1. rhombohedral YOF (space group R-3m), S on O's site: DD-RSH-CAM r_min(S–Y), charge state q = -1 2.51 Å, Δr(S) from the lattice site, q = -1 0.34 Å, r_min(S–Y), charge state q = -2 2.53 Å, Δr(S) from the lattice site, q = -2 0.36 Å, r_min(S–Y), charge state q = -3 2.54 Å, Δr(S) from the lattice site, q = -3 0.39 Å
2. cubic Y2O3, S substitutional on O: HSE06 (remark: this charge state isn't settled) r_min(S–Y), charge state q = 0 2.49 Å, Δr(S) from the lattice site, q = 0 0.37 Å, r_min(S–Y), charge state q = -1 2.49 Å, Δr(S) from the lattice site, q = -1 0.38 Å